Compound & System & Functional & Remark & Result \\
\hline
gas-phase reaction Ti(CH3)Cl3 → TiCl3 + CH3 & - & PBE0-D3(BJ) & - & reaction enthalpy at 298 K 213.1 kJ/mol; reaction entropy at 298 K and 1 bar 154 J/(mol K) \\
gas-phase reaction MoF6 + Si(NH2)(OSiH3)3 → Mo(NHSi(OSiH3)3)F5 + HF & second reactant: a molecular model of an amino group on oxide; surface modeled: silicon oxynitride & PBE0-D3(BJ)//ωB97X-D3(BJ) & not checked against measurements & reaction enthalpy at 298 K 15.0 kJ/mol \\
gas-phase reaction Al(CH3CH(CH2)CH3)2Br → Al(CH3CH(CH2)CH3)(CH3CHCH2)Br + CH3 & - & PBE0-D3(BJ) & not checked against measurements & reaction enthalpy at 298 K 310.1 kJ/mol; reaction entropy at 298 K and 1 bar 173 J/(mol K) \\
gas-phase reaction CoCp2 → CoCp + Cp & - & rev-vdW-DF2//PBE0-D3(BJ) & not checked against measurements; a ground state's spin is unsure & reaction enthalpy at 298 K 402.2 kJ/mol \\
Rh(CH2CHCH2)(CO)2 + Al(CH3)3 → Rh(CH3)(CO)2 + Al(CH2CHCH2)(CH3)2 (gas-phase ligand exchange) & - & ωB97M-V//ωB97X-D3(BJ) & not checked against measurements & reaction enthalpy at 298 K 151.8 kJ/mol; Gibbs energy of reaction at 100 °C and 1 bar 142.2 kJ/mol; Gibbs energy of reaction at 200 °C and 1 bar 139.1 kJ/mol; Gibbs energy of reaction at 300 °C and 1 bar 135.9 kJ/mol; Gibbs energy of reaction at 400 °C and 1 bar 132.6 kJ/mol \\
the gas-phase reaction SiH3(NHEt) → SiH4 + HN=CHMe & - & CCSD(T)//PBE0-D3(BJ) & not checked against measurements & reaction enthalpy at 298 K 127.2 kJ/mol \\
gas-phase reaction Zn(C2H5)F → ZnHF + C2H4 & - & rev-vdW-DF2//PBE0-D3(BJ) & not checked against measurements & reaction enthalpy at 298 K 102.3 kJ/mol \\
gas-phase reaction GaH3 + H2O → GaH2(OH) + H2 & - & ωB97M(2)//PBE0-D3(BJ) & not checked against measurements & reaction enthalpy at 298 K -56.5 kJ/mol \\
gas-phase reaction SiH3N(C(CH3)(NCH3))(CH3) → SiH3NC(CH3)(NCH3) + CH3 & - & r2SCAN+rVV10//PBE0-D3(BJ) & not checked against measurements; a species has a lower, rearranged form & reaction enthalpy at 298 K 310.6 kJ/mol \\
SiH2Cl2 + AlH3 → SiH3Cl + AlH2Cl (gas-phase ligand exchange) & - & r2SCAN-D4//ωB97X-D3(BJ) & not checked against measurements & reaction enthalpy at 298 K -71.3 kJ/mol \\
the gas-phase reaction TeH(iBu) → Te + isobutane & - & CCSD(T)//PBE0-D3(BJ) & not checked against measurements; spin-orbit coupling is treated only roughly & reaction enthalpy at 298 K 70.4 kJ/mol \\
Rh(CH2CHCH2)3 + Si2H6 → RhH(CH2CHCH2)2 + CH2CHCH2SiH2SiH3 (gas-phase ligand exchange) & - & ωB97M-V//ωB97X-D3(BJ) & not checked against measurements & reaction enthalpy at 298 K 23.7 kJ/mol; Gibbs energy of reaction at 100 °C and 1 bar 7.4 kJ/mol; Gibbs energy of reaction at 200 °C and 1 bar 3.8 kJ/mol; Gibbs energy of reaction at 300 °C and 1 bar 0.3 kJ/mol; Gibbs energy of reaction at 400 °C and 1 bar -3.0 kJ/mol \\
the gas-phase reaction TiCp(NMe2)3 + HF → TiF(NMe2)3 + CpH & - & ωB97M(2)//PBE0-D3(BJ) & not checked against measurements & reaction enthalpy at 298 K -41.3 kJ/mol \\
gas-phase reaction Al(CH3O)Cl2 → AlHCl2 + HCHO & - & RPBE//PBE0-D3(BJ) & not checked against measurements & reaction enthalpy at 298 K 175.7 kJ/mol \\
the gas-phase reaction SnCl2 + H2O → SnCl(OH) + HCl & - & ωB97M-V//PBE0-D3(BJ) & not checked against measurements & reaction enthalpy at 298 K 51.2 kJ/mol; Gibbs energy of reaction at 298 K and 1 bar 52 kJ/mol; Gibbs energy of reaction at 500 K and 1 bar 52 kJ/mol; Gibbs energy of reaction at 700 K and 1 bar 52 kJ/mol \\
gas-phase reaction Sn(OEt)4 + H2S → Sn(OEt)3(SH) + EtOH & - & CCSD(T)//PBE0-D3(BJ) & not checked against measurements & reaction enthalpy at 298 K -30.5 kJ/mol \\